freestanding (-111)-oriented monoclinic HfO2 (P21/c) thin film with a thickness of 6 cation layers, bare, doped with 2 Lu for Hf and 1 O vacancy per 44 Å² cell, dopants in the second cation layer
functional: one-shot HSE06 on r²SCAN+rVV10 orbitals and geometries
remark: the same calculation in r2SCAN+rVV10 missed its lab check; includes a move of the O vacancy to the surface
segregation energy from the film's middle (negative if favorable): -0.464 eV per Lu